{"compound": "YSc3Ni4", "space_group": "R-3m", "method": "DFT-PBEsol", "lowest optical phonon frequency at Γ (imaginary shown as negative) [1/cm]": 95.73}
{"compound": "In2GaAs2Sb", "space_group": "I-4m2", "method": "DFT-PBEsol", "lowest optical phonon frequency at Γ (imaginary shown as negative) [1/cm]": 38.54}
{"compound": "CaY2Cu6", "space_group": "P6/mmm", "method": "DFT-PBEsol", "lowest optical phonon frequency at Γ (imaginary shown as negative) [1/cm]": 95.54}
{"compound": "NbFeS5", "space_group": "P21/m", "method": "r2SCAN+rVV10", "remark": "doubtful", "lowest optical phonon frequency at Γ (imaginary shown as negative) [1/cm]": -545.9}
{"compound": "Zr2VC", "space_group": "P6_3/mmc", "method": "DFT-PBEsol", "lowest optical phonon frequency at Γ (imaginary shown as negative) [1/cm]": 39.43}
{"compound": "Zn4SSe2Te", "space_group": "R3m", "method": "DFT-PBEsol", "lowest optical phonon frequency at Γ (imaginary shown as negative) [1/cm]": 37.89}
{"compound": "ScZrPtPd", "space_group": "F-43m", "method": "PET-OMAD-S (machine-learned potential)", "lowest optical phonon frequency at Γ (imaginary shown as negative) [1/cm]": 29.64}
{"compound": "BaSrZn2Sn2", "space_group": "P-3m1", "method": "DFT-PBEsol", "lowest optical phonon frequency at Γ (imaginary shown as negative) [1/cm]": 54.09}
{"compound": "HfPd2Si2", "space_group": "I4/mmm", "method": "DFT-PBEsol", "lowest optical phonon frequency at Γ (imaginary shown as negative) [1/cm]": 52.23}
{"compound": "Mg2TiAu3", "space_group": "P4/mmm", "method": "DFT-PBEsol", "lowest optical phonon frequency at Γ (imaginary shown as negative) [1/cm]": 56.63}
{"compound": "MnCr2TeO8", "space_group": "Cmmm", "method": "MACE-MPA-0 (machine-learned potential)", "remark": "not the ground state", "lowest optical phonon frequency at Γ (imaginary shown as negative) [1/cm]": 92.82}
{"compound": "CsVCl6", "space_group": "C2/m", "method": "DFT-PBEsol", "lowest optical phonon frequency at Γ (imaginary shown as negative) [1/cm]": 31.40}
{"compound": "CaSc2Pd2", "space_group": "P4/mbm", "method": "DFT-PBEsol", "lowest optical phonon frequency at Γ (imaginary shown as negative) [1/cm]": 69.52}
{"compound": "IrGe2", "space_group": "Fm-3m", "method": "PET-OMAD-S (machine-learned potential)", "lowest optical phonon frequency at Γ (imaginary shown as negative) [1/cm]": 168.5}
{"compound": "Y3RuNi2", "space_group": "P4/mmm", "method": "DFT-PBEsol", "lowest optical phonon frequency at Γ (imaginary shown as negative) [1/cm]": 66.51}
{"compound": "PdNi3GeSi", "space_group": "P3m1", "method": "PET-OMat-S (machine-learned potential)", "lowest optical phonon frequency at Γ (imaginary shown as negative) [1/cm]": 91.39}